| Crystal | System | Method | Remark | Result |
|---|---|---|---|---|
| bare monoclinic WO3(001) | ordered monolayer of the phosphonic acid C6H6F9O3P (R-PO(OH)2 → RPO3H* + H*, R = 1H,1H,2H,2H-perfluorohexyl, H* on a surface anion), 1.84 molecules per nm², 1 per cell | optB88-vdW on rev-vdW-DF2 geometries | this kind of calculation missed its lab check; such changes were mostly too negative; protons moved, so the layer isn't quite the equation's product | work function change upon coating (vacuum level shift, no band bending) -0.48 eV |
| bare Ru(10-10) | ordered monolayer of the thiol C8H18S (R-SH → RS* + ½ H2, R = octyl), 4.36 molecules per nm², 1 per cell | BEEF-vdW on rev-vdW-DF2 geometries | this kind of calculation missed its lab check; such changes were mostly too negative | work function change upon coating -0.92 eV |
| adsorbate-free rutile-type SnO₂(110) | ordered monolayer of the phosphonic acid C6H2F5O3P (R-PO(OH)2 → RPO3H* + H*, R = pentafluorophenyl, H* on a surface anion), 1.86 molecules per nm², 2 per cell | r2SCAN+rVV10 on rev-vdW-DF2 geometries | this kind of calculation missed its lab check; sensitive to the slab's thickness; such changes were mostly too negative; protons moved, so the layer isn't quite the equation's product | work function change upon coating (vacuum level shift, no band bending) -0.07 eV |
| clean (110) facet of RuAl | ordered monolayer of the carboxylic acid C12H24O3 (R-COOH → RCOO* + ½ H2, R = 11-hydroxyundecyl), 3.99 molecules per nm², 1 per cell | optB88-vdW on rev-vdW-DF2 geometries | this kind of calculation missed its lab check; r2SCAN+rVV10's magnetism here may be an artefact; such changes were mostly too negative; noisy by about 0.05 eV | work function change upon coating -1.03 eV |
| bare tetragonal SrTiO3(001), TiO2-ended | ordered monolayer of the phosphonic acid C6H7O3P (R-PO(OH)2 → RPO3H* + H*, R = phenyl, H* on a surface anion), 2.2 molecules per nm², 2 per cell | optB88-vdW on rev-vdW-DF2 geometries | this kind of calculation missed its lab check; such changes were mostly too negative | work function change upon coating (vacuum level shift, no band bending) -0.82 eV |
| bare rutile TiO2(110) | ordered monolayer of the amine C4H11N (R-NH2 → RNH2*, R = butyl), 5.23 molecules per nm², 2 per cell | rev-vdW-DF2 | this kind of calculation missed its lab check; sensitive to the slab's thickness; such changes were mostly too negative; not every molecule is bonded to the surface | work function change upon coating (vacuum level shift, no band bending) -1.81 eV |
| clean (10-10) facet of GaN | ordered monolayer of the phosphonic acid C4H11O3P (R-PO(OH)2 → RPO3H* + H*, R = butyl, H* on a surface anion), 4.06 molecules per nm², 2 per cell | optB88-vdW on rev-vdW-DF2 geometries | this kind of calculation missed its lab check; such changes were mostly too negative; protons moved, so the layer isn't quite the equation's product | work function change upon coating (vacuum level shift, no band bending) 0.43 eV |
| clean Pt(111) single-crystal surface | ordered monolayer of the phosphonic acid C7H9O3P (R-PO(OH)2 → RPO3H* + ½ H2, R = benzyl), 5 molecules per nm², 2 per cell | r2SCAN+rVV10 on rev-vdW-DF2 geometries | this kind of calculation missed its lab check; such changes were mostly too negative | work function change upon coating -1.87 eV |
| Si(111), with one OH on each top Si atom | ordered monolayer of the aminosilane C22H49NSi (O-H* + R-SiMe2(NMe2) → O-SiMe2R* + HNMe2, R = octadecyl), 3.13 molecules per nm², 2 per cell | rev-vdW-DF2 | this kind of calculation missed its lab check; such changes were mostly too negative | work function change upon coating (vacuum level shift, no band bending) -0.30 eV |
| clean (110) facet of NiAl | ordered monolayer of the amine C6H7N (R-NH2 → RNH2*, R = phenyl), 4.33 molecules per nm², 2 per cell | rev-vdW-DF2 | this kind of calculation missed its lab check; such changes were mostly too negative | work function change upon coating -2.14 eV |
| clean Ni(111) single-crystal surface | ordered monolayer of the sulfonic acid C12H26O3S (R-SO3H → RSO3* + ½ H2, R = dodecyl), 3.21 molecules per nm², 1 per cell | optB88-vdW on rev-vdW-DF2 geometries | this kind of calculation missed its lab check; such changes were mostly too negative; noisy by about 0.05 eV | work function change upon coating 0.12 eV |
| clean Rh(111) single-crystal surface | ordered monolayer of the phosphonic acid C6H7O3P (R-PO(OH)2 → RPO3* + H2, R = phenyl), 4.02 molecules per nm², 2 per cell | BEEF-vdW on rev-vdW-DF2 geometries | this kind of calculation missed its lab check; such changes were mostly too negative | work function change upon coating -0.99 eV |
| clean (100) facet of TiN | ordered monolayer of the alkyne C12H5F17 (R-C≡CH → RCC* + ½ H2, R = 1H,1H,2H,2H-perfluorodecyl), 2.8 molecules per nm², 1 per cell | optB88-vdW on rev-vdW-DF2 geometries | this kind of calculation missed its lab check; such changes were mostly too negative; noisy by about 0.05 eV | work function change upon coating 1.55 eV |
| clean (100) facet of TiC | ordered monolayer of the phosphonic acid C4H11O3P (R-PO(OH)2 → RPO3H* + ½ H2, R = butyl), 4.29 molecules per nm², 2 per cell | BEEF-vdW on rev-vdW-DF2 geometries | this kind of calculation missed its lab check; such changes were mostly too negative | work function change upon coating -0.07 eV |
| diamond(111) with complete H termination of the top C atoms, one H each | ordered monolayer of the alkyne C12H5F17 (C-H* + R-C≡CH → C-CH=CHR*, R = 1H,1H,2H,2H-perfluorodecyl), 3.65 molecules per nm², 2 per cell | r2SCAN+rVV10 on rev-vdW-DF2 geometries | this kind of calculation missed its lab check; such changes were mostly too negative | work function change upon coating (vacuum level shift, no band bending) 1.41 eV |
| α-SiO₂(0001) (quartz) bearing 9.7 geminal Si-OH groups per nm² | ordered monolayer of the silanetriol C11H27NO3Si (O-H* + R-Si(OH)3 → O-Si(OH)2R* + H2O, R = 11-aminoundecyl), 4.87 molecules per nm², 1 per cell | rev-vdW-DF2 | this kind of calculation missed its lab check; such changes were mostly too negative; the silanes aren't cross-linked; includes a rearrangement of the surface | work function change upon coating (vacuum level shift, no band bending) -1.99 eV |
| bare CoSi2(111), ending in a Si-Co-Si trilayer | ordered monolayer of the carboxylic acid C5H10O2 (R-COOH → RCOO* + ½ H2, R = butyl), 5.47 molecules per nm², 2 per cell | optB88-vdW on rev-vdW-DF2 geometries | this kind of calculation missed its lab check; such changes were mostly too negative; noisy by about 0.05 eV; includes a rearrangement of the surface | work function change upon coating -2.98 eV |
| clean wz-ZnO(10-10) surface | ordered monolayer of the thiol C12H10S (R-SH → RS* + H*, R = biphenyl-4-yl, H* on a surface anion), 2.39 molecules per nm², 2 per cell | BEEF-vdW on rev-vdW-DF2 geometries | this kind of calculation missed its lab check; such changes were mostly too negative | work function change upon coating (vacuum level shift, no band bending) -0.59 eV |
| clean Al(111) single-crystal surface | ordered monolayer of the phosphonic acid C6H2F5O3P (R-PO(OH)2 → RPO3H* + ½ H2, R = pentafluorophenyl), 3.63 molecules per nm², 2 per cell | r2SCAN+rVV10 on rev-vdW-DF2 geometries | this kind of calculation missed its lab check; such changes were mostly too negative; a thicker slab binds a little more weakly | work function change upon coating -0.40 eV |
| clean Ta(110) single-crystal surface | ordered monolayer of the sulfonic acid C6H6O3S (R-SO3H → RSO3* + ½ H2, R = phenyl), 3.72 molecules per nm², 2 per cell | BEEF-vdW on rev-vdW-DF2 geometries | this kind of calculation missed its lab check; such changes were mostly too negative; a ring has leant over, and binds through its carbons | work function change upon coating 0.03 eV |
| clean Ag(111) single-crystal surface | ordered monolayer of the sulfonic acid C12H26O3S (R-SO3H → RSO3* + ½ H2, R = dodecyl), 3.47 molecules per nm², 1 per cell | optB88-vdW on rev-vdW-DF2 geometries | this kind of calculation missed its lab check; such changes were mostly too negative; noisy by about 0.05 eV | work function change upon coating 0.78 eV |
| uncovered β-Ga₂O₃ (010) surface | ordered monolayer of the phosphonic acid C12H27O3P (R-PO(OH)2 → RPO3H* + H*, R = dodecyl, H* on a surface anion), 1.46 molecules per nm², 1 per cell | optB88-vdW on rev-vdW-DF2 geometries | this kind of calculation missed its lab check; such changes were mostly too negative; protons moved, so the layer isn't quite the equation's product | work function change upon coating (vacuum level shift, no band bending) 0.21 eV |
| adsorbate-free rutile-type GeO₂(110) | ordered monolayer of the phosphonic acid C12H27O3P (R-PO(OH)2 → RPO3H* + H*, R = dodecyl, H* on a surface anion), 3.74 molecules per nm², 2 per cell | rev-vdW-DF2 | this kind of calculation missed its lab check; sensitive to the slab's thickness; such changes were mostly too negative | work function change upon coating (vacuum level shift, no band bending) -2.05 eV |
| unmodified HfO₂(001) in the monoclinic phase | ordered monolayer of the phosphonic acid C11H23O3P (R-PO(OH)2 → RPO3H* + H*, R = undec-10-enyl, H* on a surface anion), 2.53 molecules per nm², 2 per cell | rev-vdW-DF2 | this kind of calculation missed its lab check; such changes were mostly too negative; the surface may rebuild to a lower form; protons moved, so the layer isn't quite the equation's product; includes a rearrangement of the surface | work function change upon coating (vacuum level shift, no band bending) -1.89 eV |